Simulation summary

orthorhombic MgMo3O12Zr (Pna21, #33); HSE06 hybrid DFT; theoretical least direct gap 5.07 eV; density 3.20 g/cm³; energy above competing phases -24 meV/atom